formula & space group & method & result \\
\hline
Rb$_{3}$CuO$_{2}$ & #14 & r²SCAN + spin-orbit coupling & spin splitting ΔE$_{VB}$ 0.00 meV; spin-splitting coefficient α$_{VB}$ 0.00 eV Å; spin splitting Δ$_{CB}$ 0.00 meV; conduction-band spin-splitting coefficient α 0.00 eV Å \\
Ca$_{2}$(O$_{2}$)F$_{2}$ & #12 & r²SCAN + spin-orbit coupling & spin splitting ΔE$_{VB}$ 0.00 meV; spin-splitting coefficient α$_{VB}$ 0.00 eV Å; spin splitting Δ$_{CB}$ 0.00 meV; conduction-band spin-splitting coefficient α 0.00 eV Å \\
NaZnHf$_{2}$F$_{11}$ & #12 & r²SCAN + spin-orbit coupling & spin splitting ΔE$_{VB}$ 0.00 meV; spin-splitting coefficient α$_{VB}$ 0.00 eV Å; spin splitting Δ$_{CB}$ 0.00 meV; conduction-band spin-splitting coefficient α 0.00 eV Å \\
Ba$_{2}$CuF$_{7}$ & #15 & r²SCAN + spin-orbit coupling & spin splitting ΔE$_{VB}$ 0.00 meV; spin-splitting coefficient α$_{VB}$ 0.00 eV Å; spin splitting Δ$_{CB}$ 0.00 meV; conduction-band spin-splitting coefficient α 0.00 eV Å \\
TlTa(PO$_{4}$)$_{2}$ & #164 & r²SCAN + spin-orbit coupling & spin splitting ΔE$_{VB}$ 0.00 meV; spin-splitting coefficient α$_{VB}$ 0.00 eV Å; spin splitting Δ$_{CB}$ 0.00 meV; conduction-band spin-splitting coefficient α 0.00 eV Å \\
MgAl$_{2}$GeN$_{4}$ & #121 & r²SCAN + spin-orbit coupling & spin splitting ΔE$_{VB}$ 0.00 meV; spin splitting Δ$_{CB}$ 0.00 meV \\
beryllium diphosphide (BeP$_{2}$) & #15 & r²SCAN + spin-orbit coupling & spin splitting ΔE$_{VB}$ 0.00 meV; spin-splitting coefficient α$_{VB}$ 0.00 eV Å; spin splitting Δ$_{CB}$ 0.00 meV; conduction-band spin-splitting coefficient α 0.00 eV Å \\
C$_{18}$H$_{16}$N$_{2}$PtS$_{2}$ & #9 & r²SCAN + spin-orbit coupling & spin splitting ΔE$_{VB}$ 17 meV; spin splitting Δ$_{CB}$ 5 meV; conduction-band spin-splitting coefficient α 0.09 eV Å \\
SbBO$_{3}$ & #15 & r²SCAN + spin-orbit coupling & spin splitting ΔE$_{VB}$ 0.00 meV; spin-splitting coefficient α$_{VB}$ 0.00 eV Å; spin splitting Δ$_{CB}$ 0.00 meV; conduction-band spin-splitting coefficient α 0.00 eV Å \\
dicalcium aluminosilicate (Ca$_{2}$Al$_{2}$SiO$_{7}$) & #113 & r²SCAN + spin-orbit coupling & spin splitting ΔE$_{VB}$ 0.00 meV; spin splitting Δ$_{CB}$ 0.00 meV \\
ZrAs2O7 & Pnnm & r²SCAN + spin-orbit coupling & spin splitting ΔE$_{VB}$ 0.00 meV; spin-splitting coefficient α$_{VB}$ 0.00 eV Å; spin splitting Δ$_{CB}$ 0.00 meV; conduction-band spin-splitting coefficient α 0.00 eV Å \\
cadmium hexafluorozirconate (CdZrF$_{6}$) & #225 & r²SCAN + spin-orbit coupling & spin splitting ΔE$_{VB}$ 0.00 meV; spin-splitting coefficient α$_{VB}$ 0.00 eV Å; spin splitting Δ$_{CB}$ 0.00 meV; conduction-band spin-splitting coefficient α 0.00 eV Å \\
iridium(IV) selenide (IrSe$_{2}$) & #2 & r²SCAN + spin-orbit coupling & spin splitting ΔE$_{VB}$ 0.00 meV; spin-splitting coefficient α$_{VB}$ 0.00 eV Å; spin splitting Δ$_{CB}$ 0.00 meV; conduction-band spin-splitting coefficient α 0.00 eV Å \\
K$_{2}$GeI$_{2}$Cl$_{2}$ & #139 & r²SCAN + spin-orbit coupling & spin splitting ΔE$_{VB}$ 0.00 meV; spin-splitting coefficient α$_{VB}$ 0.00 eV Å; spin splitting Δ$_{CB}$ 0.00 meV; conduction-band spin-splitting coefficient α 0.00 eV Å \\
BaWN$_{3}$ & #5 & r²SCAN + spin-orbit coupling & spin splitting ΔE$_{VB}$ 0.00 meV; spin-splitting coefficient α$_{VB}$ 0.11 eV Å; spin splitting Δ$_{CB}$ 40 meV; conduction-band spin-splitting coefficient α 0.36 eV Å \\
K$_{2}$ZnO$_{2}$ & #72 & r²SCAN + spin-orbit coupling & spin splitting ΔE$_{VB}$ 0.00 meV; spin-splitting coefficient α$_{VB}$ 0.00 eV Å; spin splitting Δ$_{CB}$ 0.00 meV; conduction-band spin-splitting coefficient α 0.00 eV Å \\
In$_{2}$ThCl$_{6}$ & #14 & r²SCAN + spin-orbit coupling & spin splitting ΔE$_{VB}$ 0.00 meV; spin-splitting coefficient α$_{VB}$ 0.00 eV Å; spin splitting Δ$_{CB}$ 0.00 meV; conduction-band spin-splitting coefficient α 0.00 eV Å \\
Ca5Zr3F22 & P21212 & r²SCAN + spin-orbit coupling & spin splitting ΔE$_{VB}$ 0.00 meV; spin splitting Δ$_{CB}$ 2 meV \\
C18H10F6 & P-1 & r²SCAN + spin-orbit coupling & spin splitting ΔE$_{VB}$ 0.00 meV; spin-splitting coefficient α$_{VB}$ 0.00 eV Å; spin splitting Δ$_{CB}$ 0.00 meV; conduction-band spin-splitting coefficient α 0.00 eV Å \\
Ba$_{3}$CaBi$_{2}$O$_{9}$ & #164 & r²SCAN + spin-orbit coupling & spin splitting ΔE$_{VB}$ 0.00 meV; spin-splitting coefficient α$_{VB}$ 0.00 eV Å; spin splitting Δ$_{CB}$ 0.00 meV; conduction-band spin-splitting coefficient α 0.00 eV Å \\
CsAg$_{5}$Te$_{3}$ & #136 & r²SCAN + spin-orbit coupling & spin splitting ΔE$_{VB}$ 0.00 meV; spin-splitting coefficient α$_{VB}$ 0.00 eV Å; spin splitting Δ$_{CB}$ 0.00 meV; conduction-band spin-splitting coefficient α 0.00 eV Å \\
Ba$_{2}$CdO$_{2}$Br$_{2}$ & #12 & r²SCAN + spin-orbit coupling & spin splitting ΔE$_{VB}$ 0.00 meV; spin-splitting coefficient α$_{VB}$ 0.00 eV Å; spin splitting Δ$_{CB}$ 0.00 meV; conduction-band spin-splitting coefficient α 0.00 eV Å \\
In$_{2}$ZrCl$_{5}$F & #107 & r²SCAN + spin-orbit coupling & spin splitting ΔE$_{VB}$ 0.00 meV; spin splitting Δ$_{CB}$ 0.00 meV \\
C$_{11}$H$_{15}$Cl$_{2}$NO$_{6}$ & #2 & r²SCAN + spin-orbit coupling & spin splitting ΔE$_{VB}$ 0.00 meV; spin-splitting coefficient α$_{VB}$ 0.00 eV Å; spin splitting Δ$_{CB}$ 0.00 meV; conduction-band spin-splitting coefficient α 0.00 eV Å \\
Rb3Mg2Br2Cl5 & I4/mmm & r²SCAN + spin-orbit coupling & spin splitting ΔE$_{VB}$ 0.00 meV; spin-splitting coefficient α$_{VB}$ 0.00 eV Å; spin splitting Δ$_{CB}$ 0.00 meV; conduction-band spin-splitting coefficient α 0.00 eV Å \\
La$_{2}$GeS$_{5}$ & #14 & r²SCAN + spin-orbit coupling & spin splitting ΔE$_{VB}$ 0.00 meV; spin-splitting coefficient α$_{VB}$ 0.00 eV Å; spin splitting Δ$_{CB}$ 0.00 meV; conduction-band spin-splitting coefficient α 0.00 eV Å \\
Sr$_{2}$CaAl$_{2}$As$_{4}$ & #12 & r²SCAN + spin-orbit coupling & spin splitting ΔE$_{VB}$ 0.00 meV; spin-splitting coefficient α$_{VB}$ 0.00 eV Å; spin splitting Δ$_{CB}$ 0.00 meV; conduction-band spin-splitting coefficient α 0.00 eV Å \\
HgCd2Te3 & Cc & r²SCAN + spin-orbit coupling & spin splitting ΔE$_{VB}$ 0.00 meV; spin splitting Δ$_{CB}$ 0.00 meV; conduction-band spin-splitting coefficient α 0.08 eV Å \\
CsAg$_{2}$F$_{7}$ & #15 & r²SCAN + spin-orbit coupling & spin splitting ΔE$_{VB}$ 0.00 meV; spin-splitting coefficient α$_{VB}$ 0.00 eV Å; spin splitting Δ$_{CB}$ 0.00 meV; conduction-band spin-splitting coefficient α 0.00 eV Å \\
CsPdCl3 & Ibam & r²SCAN + spin-orbit coupling & spin splitting ΔE$_{VB}$ 0.00 meV; spin-splitting coefficient α$_{VB}$ 0.00 eV Å; spin splitting Δ$_{CB}$ 0.00 meV; conduction-band spin-splitting coefficient α 0.00 eV Å \\
CaAcAl$_{3}$O$_{7}$ & #4 & r²SCAN + spin-orbit coupling & spin splitting ΔE$_{VB}$ 21 meV; spin-splitting coefficient α$_{VB}$ 0.11 eV Å; spin splitting Δ$_{CB}$ 0.00 meV \\
Rb$_{3}$Rh$_{2}$Br$_{9}$ & #194 & r²SCAN + spin-orbit coupling & spin splitting ΔE$_{VB}$ 0.00 meV; spin-splitting coefficient α$_{VB}$ 0.00 eV Å; spin splitting Δ$_{CB}$ 0.00 meV; conduction-band spin-splitting coefficient α 0.00 eV Å \\